Calculated properties

Formula  System  Theory  Remark  Result
a-InGaZnO$_{4}$ (cooling rate 270 K/ps)  Ga atom (bonded to 5 O; 3.06 Å from the defect) at an O vacancy with one H 2.7 Å away (charge -1; as H on metal; the missing O was bonded to 1 In, 1 Ga and 1 Zn; the metals nearest to the vacant site are In at 1.3 Å, Ga at 1.6 Å, Zn at 2.7 Å, In at 3.1 Å and Ga at 3.4 Å)  LAK on r2SCAN geometries  such values missed their lab check; a learned potential made the glass; metals trap two of the electrons, and in HSE06 such forms are almost never as stable as charge +1  ⁷¹Ga quadrupolar coupling constant C_Q -14.3 MHz
amorphous indium-zinc oxide (1:5 In:Zn)  Zn atom (bonded to 4 O; 2.71 Å from the defect) at interstitial H (charge -1; as a hydroxyl; nearest metals Zn at 2.5 Å, Zn at 2.6 Å, Zn at 2.6 Å, Zn at 2.7 Å and In at 2.7 Å)  DFT-r2SCAN  not checked against measurements; a learned potential made the glass; it may ionize in a larger cell; metals trap two of the electrons, and in HSE06 such forms are almost never as stable as charge +1; includes a lasting rearrangement of the glass; without the cell's charged background, about 0.2 eV higher per unit of positive charge; with the core hole its sign may differ  initial-state Zn 1s core-level shift (CLS) from the mean Zn binding energy in the defect-free film -0.09 eV; ΔE$_{B}$(Zn 1s, initial state) with respect to the same site in the defect-free cell -0.28 eV
the reaction SiH3N(CH3)2* → SiH2N(CH3)2* + H* on Si-terminated Mo3Si(110) precovered with 14.8 F per nm²  1.35 nm² cell  rev-vdW-DF2  this method missed its lab check on clean surfaces' barriers; the surface itself rearranges; the layer rearranges into a lower form than its reference; an adsorbed state may be short-lived; it may split as it lands; counts from the reactant's rearranged layer; the top may be too high, as its layer is in a higher form than the reactant's; may include a further rebuilding of the surface; the saddle is mainly another motion than the bond's breaking  activation energy from the adsorbed reactant 0.83 eV
Ge(111) with one H bonded to every outermost Ge atom  etch step (*Ge)GeI3 + I(g) → *Ge• + GeI4(g) (I• breaking the last Ge-Ge back bond), A = 1.25 nm² per surface cell  rev-vdW-DF2//r2SCAN+rVV10  r2SCAN+rVV10 missed its lab check on barriers; a barrierless path may exist; other bonds change too; semilocal DFT tends to lower or remove radicals' barriers  activation energy from the adsorbed state 0.63 eV; E$_{a}$,overall (largest rise from any state to a later one, incl. desorption) 0.63 eV
A-type La$_{2}$O$_{3}$  O$_{i}$–Y$_{La}$ pair, charge -1, spin 1/2, about Cs symmetry, nucleus: O with 1 O at 2.09 Å and 5 La at 2.35 to 3.22 Å, 2.09 Å from the atom with the most spin  r2SCAN on HSE06 geometries  this charge is never the stable one  ¹⁷O nuclear quadrupole coupling e²Qq/h -6.37 MHz; N↑ − N↓ in the atom's Voronoi cell 0.414 electrons
4H-SiC(0001) surface with 1 ML OH (one per outermost Si atom)  ordered monolayer of the aminosilane C12H29NSi (O-H* + R-SiMe2(NMe2) → O-SiMe2R* + HNMe2, R = octyl), packing density 2.44 molecules/nm², 1 per supercell  rev-vdW-DF2  this kind of calculation missed its lab check; on the hexagonally stacked one of this polytype's two terraces; such tilts were far too large  tail-group tilt (from surface normal) 54 deg
bare Ru(0001)  surface Ru atom (bonded to 9 Ru, and to 2 C of the adsorbate; 0.1 Å above the adsorbate-free surface's top heavy atom; one of 2 alike) beside intact adsorbed RuCp2, coverage 0.99 per nm²  RPBE ΔSCF on r2SCAN+rVV10 geometries  its lab check passed, but had no case like this; partly dissociated, with a bond stretched by over 18%  Ru 3d5/2 binding energy (referenced to the Fermi level, calibrated to one measured line) 279.74 eV; Ru 3d5/2 binding energy shift relative to the substrate peak -0.25 eV
non-crystalline HfO$_{2}$ carrying 6.7 OH per nm² of surface  surface O atom (bonded to 3 Hf; 3.9 Å below the adsorbate-free surface's top heavy atom) beside intact adsorbed NbCl5, coverage = 0.84/nm2  r2SCAN+rVV10  one small patch, and a learned potential made the glass; a bond of the surface opens  smallest bond length d(O–Hf) 2.00 angstrom; maximum O–Hf bond length 2.17 angstrom